Calculated properties

the gas-phase abstraction Ir(EtCp)(chd) + H → Ir(cyclo[CH2CHCHCHCHCH])(EtCp) + H2, chd: 1,3-cyclohexadiene | ωB97X-D3(BJ) | reaction entropy ΔSr (298 K, 1 bar) 33.5 J/(mol K) | ZPE contribution to the enthalpy of reaction -11.9 kJ/mol
clean C54-TiSi2(001), Si atom (in SiH3; bonded to 3 H, and to 2 Si and 2 Ti of the surface) of reacted Si2H6 (split into 2 × SiH3 (on Si and Ti)), coverage 0.64 per nm² | r2SCAN+rVV10 (remark: the thin slab distorts; the surface is metastable, as it has a lower form; other products may be lower) | z − z(top heavy atom of the adsorbate-free surface) 1.6 angstrom
dissociation of Ta(NH)F* into Ta(NH)* and F* on N-terminated ε-TaN(10-11) | harmonic transition-state theory on RPBE//rev-vdW-DF2 | log10 of the forward rate constant in s⁻¹ at 200 °C -0.2 | log10 of the forward rate constant in s⁻¹ at 300 °C 2.0 | log10 of the forward rate constant in s⁻¹ at 400 °C 3.5 | 300 °C reverse rate constant per site at unit coverages, log10(k/s⁻¹) 6.4
Zn–Te pair (neutral atoms, isolated), lowest electronic state found, spin-unrestricted | scalar-relativistic r2SCAN | net number of unpaired spins at a separation of 0.9 Å 0.00 | net number of unpaired spins at a separation of 1 Å 0.00 | net number of unpaired spins at a separation of 1.1 Å 0.00 | net number of unpaired spins at a separation of 1.2 Å 0.00 | net number of unpaired spins at a separation of 1.3 Å 0.00 | net number of unpaired spins at a separation of 1.4 Å 0.00
4H-SiC in P63mc, Co on Si's site, 4H polytype, charge -2, spin 3/2, on the hexagonal site of Si, about C3v symmetry, nucleus: Co with 4 C at 2.02 to 2.03 Å, part of the defect and with the most spin | PBEsol on HSE06 geometries (remark: transition-metal guests' couplings missed their lab check; the orbital term is left out, and may be large) | one-third of the trace of the ⁵⁹Co hyperfine tensor -57.1 MHz | ⁵⁹Co dipolar hyperfine term A_dip (A∥ = A_iso + 2A_dip) -0.93 MHz
monoclinic (P21/c) ZrO2 with Ti on 6.25% of the cation sites, clamped to the polar phase's (001) plane at -3% biaxial strain, in its own lowest orientation, one quasi-random Zr30Ti2O64 cell | r2SCAN+rVV10 | mass density ρ 6.003 g cm⁻³ | effective polar-mode frequency 367 cm⁻¹
Ge-doped monoclinic Hf0.5Zr0.5O2 (P21/c) with 6.25% of cation sites substituted, clamped to the polar phase's (001) plane at +2% biaxial strain, in its own lowest orientation, one quasi-random Hf15Zr15Ge2O64 cell | r2SCAN+rVV10 | average Bader charge per Ge atom 2.52 e | average Bader charge per Hf atom 2.72 e | average Bader charge per Zr atom 2.69 e | average Bader charge per O atom -1.35 e
gaseous GeCl2I2, name: dichlorodiiodogermane | ωB97M-V without VV10//ωB97X-D3(BJ) | μ 1.05 D
180° domain wall of (010) orientation in HfO2 in its polar orthorhombic Pca2_1 structure, with the tetragonal pattern reversed and the polar layers in register, which is locally Pbca, strained across the polar axis by +3% along a and 0% along b | r2SCAN+rVV10 (remark: not checked against measurements) | domain wall formation energy per unit area 5.2 mJ/m² | domain-wall migration barrier for a one-step move of the whole wall, oxygen crossing the cation plane 235.5 mJ/m² | change in P across the wall, with O moving through the cation plane 142.9 μC/cm² | expansion perpendicular to the domain wall -5 pm
the aqueous cleavage of the Si-Si bond of Si(OSiH3)3-SiH3 (a cluster model of silicon under its native oxide) by water, 3 further explicit waters, in pure water, associative path | B3LYP-D4/C-PCM (remark: this method missed its lab check) | free energy rise between the two structures that determine the ωB97M-V barrier (25 °C) 131.1 kJ/mol
Si substituting for Al at the coincidence interface of Al-terminated θ-CuAl2(001) with TiN(001), one solute atom per 0.72 nm², matched at 1:4 surface cells, rotated by 0°, TiN strained by 0.3% and 0.3% | r²SCAN (remark: not checked against measurements; an idealized interface, with no sites tried inside the TiN; the solute relaxes over 1 Å off that site) | solute segregation energy to the energetically preferred site from a substitutional site in bulk CuAl2 (negative if bound) -0.01 eV
reaction NH2OH + SiH(SiH3)3 → SiH(ONH2)(SiH3)2 + SiH4 in aqueous solution, undissociated molecules at 1 mol/L in pure water, no explicit solvent | r2SCAN-D4/SMD//B3LYP-D4 (remark: checked against only a few measurements) | G(products) − G(reactants) at 25 °C -45.4 kJ/mol
Ca and Hf co-doped wurtzite AlN (8.33% and 8.33% of cation sites, respectively), (0001) film at +3% biaxial strain, one quasi-random Al40Ca4Hf4N48 cell | LDA (remark: not checked against measurements) | basal-plane static dielectric constant at fixed strain 9.61 | static dielectric constant parallel to c at constant strain, ε∥^S 12.86
C on O's site with added F near the interface of amorphous SiO2 on amorphous InGaZnO4 (model 2), 2.0 Å into the amorphous InGaZnO4 from interface 1 | r²SCAN (remark: one site in one model; one charge is only metastable; the glass itself may hold the carrier; includes a wider rearrangement of the stack; the same calculation in HSE06 missed its lab check) | (+3/+2) charge transition level above the a-InGaZnO4 VBM 2.31 eV | (+3/+1) charge transition level above the a-InGaZnO4 VBM 1.76 eV
zinc-blende GaP in F-43m, #216, Sb_Ga | r²SCAN | r_min(Sb–P), charge state q = 0 2.55 angstrom | displacement of Sb from the lattice site in charge state 0 0.62 angstrom | r_min(Sb–P), charge state q = -1 2.57 angstrom | displacement of Sb from the lattice site in charge state -1 0.79 angstrom
aqueous Si–O bond cleavage by H2O, assisted by H3PO4, in the low-k organosilicate model cluster Si(CH3)2(OH)-OSiH3, 3 further explicit waters, etchant at 1 mol/L, associative path | r2SCAN-D4/SMD//B3LYP-D4 (remark: this method missed its lab check; the change with temperature is unreliable) | per-bond log10 TST rate (rate in s⁻¹) for 1 M etchant at T = 80 °C -2.7 | per-bond log10 TST rate (rate in s⁻¹) for 1 M etchant at T = 160 °C -1.7
Ni(acac)2 adsorbed on bare NiSi(010), in the setting Pnma, whose b is the shortest axis, coverage 0.44 per nm², intact | r2SCAN+rVV10 (remark: the thin slab distorts; the surface is metastable, as it has a lower form) | deformation energy of the surface 0.51 eV | adsorbate preparation energy 3.63 eV | interaction energy of adsorbate and substrate frozen in their adsorbed geometries -7.53 eV | Ec^nl contribution to E_ads -1.07 eV
gaseous TiO(OH)2⁺, doublet, cation of: dihydroxooxotitanium | ωB97X-D3(BJ) | Hirshfeld charge of the titanium atom 1.08 e | q_Hirshfeld(terminal O on central Ti) -0.08 e | net Hirshfeld charge per coordinated OH group 0.00 e | Hirshfeld spin density on Ti -0.03 | Hirshfeld ρs of the terminal O at the central Ti 0.95 | Hirshfeld spin density on each hydroxide ligand 0.04
LaLuO3 with the perovskite structure, (001) film at +3% biaxial strain, space group P21/m, pseudocubic axes a ≤ b, single domain at 0 K and fixed strain | LDA (remark: not checked against measurements) | average static dielectric constant 35.2 | static dielectric constant εs normal to the film plane 24.2 | static k-value in the a direction 37.2 | static εr along b 44.2 | static dielectric constant along c 24.2
amorphous In-Ga-Zn oxide (In:Ga:Zn = 2:3:1), O atom (bonded to 1 In and 2 Ga; 3.34 Å from the defect) at interstitial H (charge -1; as a hydroxyl; nearest metals Ga at 2.5 Å, Ga at 2.7 Å, In at 2.8 Å, In at 3.0 Å and Ga at 3.2 Å) | LAK on r2SCAN geometries (remark: such values missed their lab check; a learned potential made the glass; it may ionize in a larger cell; metals trap two of the electrons, and in HSE06 such forms are almost never as stable as charge +1) | nuclear quadrupole coupling constant C_Q of ¹⁷O 3.89 MHz
Ti(C2H5)F3 adsorbed on Al-terminated γ-TiAl(110) | r2SCAN+rVV10//rev-vdW-DF2 (remark: the same calculation in rev-vdW-DF2 missed its lab check; the slab's lower magnetic state isn't used) | formation energy taking Ti(s), CH4(g), HF(g) and H2(g) as the reference states -5.76 eV
Al(CH3)3* dissociation to Al(CH3)2* and CH3* on Al–Ni-terminated NiAl(110) with an adlayer of 12.8 Al atoms nm⁻², 0.94 nm² cell | harmonic transition-state theory on optB88-vdW//rev-vdW-DF2 (remark: the same calculation in rev-vdW-DF2 missed its lab check on clean surfaces' barriers; an adsorbed state may be short-lived; the surface itself rearranges; no saddle, as the path falls straight to the products; may be too fast, as any rise to the separated fragments isn't counted; a reactant or product has no intact minimum) | 300 °C reverse rate constant per site at unit coverages, log10(k/s⁻¹) 10.0
defect complex of an oxygen vacancy and an added hydrogen atom near the a-Al2O3/a-InGaZnO4 heterointerface, 5.1 Å into the amorphous Al2O3 from interface 2 | r²SCAN (remark: one site in one model; shallow levels aren't counted; the passivant doesn't stay bonded at the defect; includes a wider rearrangement of the stack; its depth differs with its charge) | only stable charge state within the gap of amorphous InGaZnO4 3 e
tetragonal (P42/nmc) ZrO2 with Y on 6.25% of the cation sites, Ti on 3.12% of the cation sites and compensating vacancies on 1.56% of the O sites, stress-free, one quasi-random Zr29Y2TiO63 cell | PBEsol (remark: not checked against measurements) | shortest pseudocubic lattice parameter 5.086 angstrom | length of the middle pseudocubic axis 5.086 angstrom | longest pseudocubic axis 5.150 angstrom
half-monolayer (2×1) phase of O in triply coordinated sites on Mo(110), C atom (bonded to 3 H and C; 3.8 Å above the adsorbate-free surface's top heavy atom) of intact adsorbed acetylacetone (enol), coverage 0.89 per nm² | r2SCAN ΔSCF on r2SCAN+rVV10 geometries (remark: not checked against measurements; at best metastable, as a reacted form is lower) | initial-state part of the C 1s shift (relative to C bonded to 3 H and C in gaseous Hacac, 1.49 Å from its heavy neighbour, after adding the adsorbate-free surface's work function) 1.24 eV
sphalerite SeZn, Ag_Zn, in the growth that favours it most, with chemical potentials relative to the elements of -0.18 eV for Ag and -1.66 eV for Zn | r2SCAN with HSE06 band edges (remark: not checked against measurements) | formation energy at the VBM for charge state -1 1.52 eV | defect formation energy with EF halfway between the VBM and CBM 0.31 eV
the reaction SiN(C(CH3)(NCH3))(CH3)* → Me-amd* + Si* on Si-terminated CoSi2(111), Me-amd: N,N'-dimethylacetamidinate | RPBE//rev-vdW-DF2 | reaction barrier measured from the adsorbed reactant 1.84 eV
bare TiN(100), (1-ethyl-1,4-cyclohexadiene)(ethylbenzene)ruthenium adsorbed on a full inhibitor layer of acetylacetone (enol) (bound by Hacac → C5H7O2* + ½ H2; 3.4 per nm²), less one molecule per cell,, 1.78 nm² cell, gas at 10 Pa | transition-state theory on r2SCAN+rVV10 (remark: not checked against measurements; its electronic state is in doubt; with estimated vibrations) | log10 of the equilibrium fractional coverage by the intact molecule at 250 °C, ignoring reactions -9.2
vapor-phase ligand metathesis of SiH2Cl2 with AlI3 giving SiH2ClI and AlClI2 | ωB97M-V//ωB97X-D3(BJ) | κ_Eck at 100 °C for the highest-lying TS 1 | κ_Eck at 200 °C for the highest-lying TS 1 | κ_Eck at 300 °C for the highest-lying TS 1 | κ_Eck at 400 °C for the highest-lying TS 1
a-Si3N4 with 4.3 NH2/nm² and 4.3 NH/nm², methanesulfonic acid adsorbed, 1.16 nm² cell | r2SCAN+rVV10 (remark: not checked against measurements; one patch of a glass that a learned potential made; the slab has a lower form) | molecular adsorption energy, E(surface + molecule) − E(surface) − E(molecule) -1.10 eV
CH3NHCHCH2 adsorbed on Rh(111) | rev-vdW-DF2 (remark: this method missed its lab check on binding energies) | ΔG of adsorption at 200 °C and a pressure of 10 Pa, harmonic adsorbate model -0.58 eV | ΔG of adsorption at 300 °C and a pressure of 10 Pa, harmonic adsorbate model -0.30 eV | ΔG of adsorption at 400 °C and a pressure of 10 Pa, harmonic adsorbate model -0.01 eV
alpha-TeO2 in P41212, Cr on Te's site, with the pure elements as reservoirs | r2SCAN with HSE06 band edges (remark: not checked against measurements) | defect formation energy with EF halfway between the VBM and CBM -1.97 eV | equilibrium charge state for a mid-gap Fermi level -1 e